First-principles data

According to PBE, Li2SrTa2Se7 in I4/mmm has a density of electronic states g(E) within roughly 0.4 eV on either side of the Fermi level of 0.261 states/eV per atom.

At the PBEsol level, Hf1 O6 Ta1 Ti1 in No. 44 shows a mean atomic volume of 10.0 A^3/atom.

At the PBEsol level, PbFe2SnO6 in R3 (-2.4% uniaxial strain along [0001]) shows a mean atomic volume of 11.7 A^3/atom.

At the revPBE level, K1 P1 Zn1 in No. 194 (under biaxial strain of -1% in the (0001) plane) shows a theoretical direct gap Eg,dir of 0.852 eV.

According to PBE, Al1 Cd1 Cl1 S2 in No. 10 (at p = 4.5 GPa) has a theoretical direct gap Eg,dir of 1.775 eV.

At the PET-OMat-S (machine-learned potential) level, In1 Ir1 Mn1 Ni1 in No. 216 shows a lowest optical-branch frequency at the BZ center (negative for an imaginary mode) of 129.4 cm⁻¹.

According to LDA, H2 O4 Se1 in No. 19 (remark: doubtful) has a hole effective mass mh* harmonically averaged over directions of 4.410 m_0.

According to PBE, S2 Sb2 Te1 in No. 139 (at p = 2 GPa) has a theoretical bandgap of 0.00 eV.

According to r2SCAN, Al1 Au1 Br4 in No. 166 has a density of electronic states g(E) within roughly 0.2 eV on either side of the Fermi level of 0.869 states/eV per atom.

At the TPSS level, BaIn2Si2 in P4mm (remark: doubtful: it includes the strain energy of another functional's geometry) shows a ΔEf of -0.02 eV per atom.

According to GW (G₀W₀@LDA), Mo1 Se1 Te3 W1 in No. 156 (under biaxial strain of -0.75% in the (0001) plane) (remark: doubtful) has a theoretical bandgap of 0.97 eV.

According to PBE, As7 Cu9 La2 Mn3 in No. 6 has a unit-cell parameter a of 9.915 Å, a lattice parameter b of 4.049 Å, a c of 9.926 Å and an interaxial angle β in the conventional cell of 119.9 degrees.